First-principles data

Formula & Space group & Method & Result \\
\hline
Ba2MgGa7 & P-4m2 & r2SCAN & Mg NQCC (absolute value) 6.73 MHz; max. NQR freq. (Mg) 2.02 MHz \\
Cu2Mn2O7 & C2/c & r²SCAN+U & Mn NQCC (absolute value) 18.4 MHz; max. NQR freq. (Mn) 5.29 MHz \\
Cu$_2$F$_8$Ta & P$\bar{3}$m1, trigonal & r²SCAN+U & Ta NQCC (absolute value) 1786 MHz; max. NQR freq. (Ta) 383 MHz \\
Ti2Pt2InAl & P-6m2 & r2SCAN & In NQCC (absolute value) 283 MHz; max. NQR freq. (In) 47.2 MHz; EFG V$_{zz}$ (Al) 2.78 ×10²¹ V/m²; Al-site field-gradient asymmetry parameter 0.04; Al NQCC (absolute value) 9.86 MHz; max. NQR freq. (Al) 2.96 MHz \\
CuSb$_3$Zr$_2$ & P$\bar{4}$m2, tetragonal & r2SCAN & Cu NQCC (absolute value) 23.4 MHz; max. NQR freq. (Cu) 11.7 MHz \\
Al$_2$CaGa & Pnma, orthorhombic & r2SCAN & Ga NQCC (absolute value) 11.3 MHz; max. NQR freq. (Ga) 5.72 MHz \\
ordered Rb$_{0.5}$K$_{0.5}$AsO$_3$ & C2/c, monoclinic & r2SCAN & K NQCC (absolute value) 1.08 MHz; max. NQR freq. (K) 0.541 MHz; EFG V$_{zz}$ (As) -20.1 ×10²¹ V/m²; As-site field-gradient asymmetry parameter 0.47; As NQCC (absolute value) 151 MHz; max. NQR freq. (As) 78.2 MHz \\
GeHTe & P$\bar{1}$, triclinic & r²SCAN+rVV10 & H NQCC (absolute value) 0.219 MHz; max. NQR freq. (H) 0.165 MHz; EFG V$_{zz}$ (Te) -6.48 ×10²¹ V/m²; Te-site field-gradient asymmetry parameter 0.97 \\
Y5In2Ge2 & Cmce & r2SCAN & Ge NQCC (absolute value) 23.3 MHz; max. NQR freq. (Ge) 3.86 MHz \\
Ba2Zn4GaAl3 & P-4m2 & r2SCAN & Ga NQCC (absolute value) 18.2 MHz; max. NQR freq. (Ga) 9.11 MHz \\
NbNiO$_4$ & I4$_1$md, tetragonal & r²SCAN+U & Nb NQCC (absolute value) 69.5 MHz; max. NQR freq. (Nb) 11.5 MHz \\
Bi$_2$CaNiO$_6$ & P2$_1$/c, monoclinic & r²SCAN+U & Bi NQCC (absolute value) 312 MHz; max. NQR freq. (Bi) 50.9 MHz; EFG V$_{zz}$ (Ni) -2.60 ×10²¹ V/m²; Ni-site field-gradient asymmetry parameter 0.57; Ni NQCC (absolute value) 10.2 MHz; max. NQR freq. (Ni) 5.37 MHz \\
lanthanum oxide nitrate & Pmmn, orthorhombic & r2SCAN & N NQCC (absolute value) 0.304 MHz; max. NQR freq. (N) 0.272 MHz \\
Hf$_2$Nb$_2$Zn & I4/mmm, tetragonal & r2SCAN & Nb NQCC (absolute value) 39.3 MHz; max. NQR freq. (Nb) 6.55 MHz; EFG V$_{zz}$ (Zn) -1.12 ×10²¹ V/m²; Zn-site field-gradient asymmetry parameter 0.00; Zn NQCC (absolute value) 3.29 MHz; max. NQR freq. (Zn) 0.988 MHz \\
gallium(III) antimonide & R$\bar{3}$m, rhombohedral & r²SCAN+rVV10 & Sb NQCC (absolute value) 303 MHz; max. NQR freq. (Sb) 90.8 MHz \\
Ac$_2$CuKO$_5$ & P4/mbm, tetragonal & r2SCAN & Cu NQCC (absolute value) 45.3 MHz; max. NQR freq. (Cu) 22.8 MHz; EFG V$_{zz}$ (Ac) 27.3 ×10²¹ V/m²; Ac-site field-gradient asymmetry parameter 0.33 \\